Calculated properties

CuGaSeS (Cc, no. 9); PET-OMat-S (machine-learned potential); aggregate shear-wave velocity V$_{S}$ 2.526 km/s; Θ$_{D}$ (elastic) 305.5 K
Rb$_{2}$ThPbSeS$_{3}$ (Pm, no. 6); r²SCAN+SOC; average volume per atom 31.2 A^3/atom
Hg$_{2}$MoWO$_{8}$ (C2, no. 5); DFT (PBEsol); average volume per atom 13.6 A^3/atom
TaPt (Cmcm); PET-OMat-S (machine-learned potential); E$_{f}$ -0.59 eV per atom
rock-salt MgSe, uniaxial strain ε = -1.5% along [111]; OFR2; total energy per atom referenced to zero strain 1.632 meV atom⁻¹; σ (uniaxial, tension positive) -1.727 GPa
KNaCdTe$_{2}$ (I-4m2, no. 119); evGW0@r²SCAN; theoretical E$_{gap}$ 2.07 eV
Y4AlGaN6 (C2/m); optB88-vdW; E$_{f}$ -1.63 eV per atom
SrIn4AgPd2 (Immm); r2SCAN meta-GGA; lowest optical phonon frequency at Γ (imaginary shown as negative) 45.17 cm⁻¹
NbTa$_{2}$Mo$_{5}$ (I4/mmm, no. 139); rev-vdW-DF2; density of states within about 0.2 eV of the Fermi energy 0.507 states/eV per atom
FrNaTe (P4/nmm); DFT (PBEsol); average volume per atom 40.1 A^3/atom
ordered Si$_{0.5}$Ge$_{0.125}$Sn$_{0.375}$ (Pmm2, no. 25); rVV10; average volume per atom 26.8 A^3/atom
Hf$_{2}$FeCu (Fm-3m, no. 225); HLE17; density of states within about 0.2 eV of the Fermi energy 0.700 states/eV per atom; mean magnitude of the group velocity on the Fermi surface 3.876 10⁵ m/s; spin polarization near E$_{F}$ -5.63 %; largest local spin magnetic moment μ$_{spin}$ 2.004 μB